{"compound": "LiBaSrBiSe", "space_group": "P4/nmm", "method": "r2SCAN", "average volume per atom [Å³ per atom]": 32.4}
{"compound": "Cu2Ge3Te2I4", "space_group": "P-3m1", "method": "r2SCAN", "formation energy [eV/atom]": -0.15}
{"compound": "Ac4Bi2MgO4", "space_group": "I4/mmm", "method": "r2SCAN, harmonic", "r2SCAN frequency of the lowest optical mode at Γ (negative values denote imaginary frequencies) [cm^-1]": 27, "highest zone-centre mode frequency from r²SCAN, neglecting LO–TO splitting [cm^-1]": 481, "DFT (r2SCAN) frequency of the lowest-lying period-doubling lattice mode (imaginary taken as negative) [cm^-1]": 16, "r²SCAN minimum phonon frequency (negative if imaginary, otherwise set to 0) [cm^-1]": 0, "highest r2SCAN phonon frequency [cm^-1]": 497, "mode-averaged phonon frequency ω_avg from the r2SCAN meta-GGA [cm^-1]": 189}
{"compound": "NaNi2O4", "space_group": "P21/m", "method": "r2SCAN+U", "calculated electronic band gap [eV]": 0.29}
{"compound": "KNaCdTe2", "space_group": "Cmc21", "method": "r2SCAN+rVV10", "ρ_calc [g/cm^3]": 4.38, "formation energy ΔE_cp relative to the most competing phases [meV/atom]": -32, "cohesive energy [eV/atom]": 2.67}
{"compound": "In2GaN3", "space_group": "Cm", "system": "(0 1 0) surface plane", "method": "r2SCAN", "ionization potential (IP) [eV]": 5.24}
{"compound": "Nb6ZnC3Sb2", "space_group": "Cmcm", "method": "r2SCAN", "formation energy [eV/atom]": -0.50}
{"compound": "AgMgAuHfO4", "space_group": "Pmma", "method": "r2SCAN", "average volume per atom [Å³ per atom]": 13.5}